When a bilayer of H-MoSTe (S-Mo-Te from the bottom) on WSe2 in AbA BaB stacking (sites lettered from the bottom, anions in capitals, strained to a common lattice) is calculated with rev-vdW-DF2 with spin-orbit coupling (remark: not checked against measurements), the calculated band gap is 0.25 eV. We ran transition-state theory on r2SCAN+rVV10 on Mo(CO)6 adsorbed on molybdenum (110) surface with an ordered (2×1) oxygen adlayer in three-fold hollows at half-monolayer coverage (1.12 nm² cell) (remark: not checked against measurements) and found that its Arrhenius activation energy of molecular desorption (250 °C) is 0.83 eV, its log10 of the prefactor of molecular desorption in s⁻¹ (250 °C) is 18.7, its log10 of the rate constant of molecular desorption in s⁻¹ (150 °C) is 8.7, its log10 of the rate constant of molecular desorption in s⁻¹ (250 °C) is 10.7, its log10 of the rate constant of molecular desorption in s⁻¹ (350 °C) is 11.9 and its log10 of the rate constant of molecular desorption in s⁻¹ (450 °C) is 12.8. When Ni impurity in TiN in Fm-3m, #225 (rich limits set by the pure elements or spontaneous vacancies, ignoring other compounds) is calculated with RPBE on r2SCAN geometries (remark: the same calculation in r2SCAN missed its lab check; may not be converged with the cell's size; this route is in doubt), the equilibrium activation energy of diffusion by Ti vacancies, from its most stable site (Ti-rich) is 4.70 eV and the equilibrium activation energy of diffusion by Ti vacancies, from its most stable site (N-rich) is 2.11 eV. We ran rev-vdW-DF2 on NO overlayer on Ir(111) (1.03 nm² cell) (remark: lies above a mixture of thinner and denser layers in rev-vdW-DF2) and found that its work function (12.6 per nm²) is 5.90 eV, its mean Bader charge per adsorbate (12.6 per nm²) is -0.36 e, its work function (13.6 per nm²) is 5.39 eV and its mean Bader charge per adsorbate (13.6 per nm²) is -0.30 e.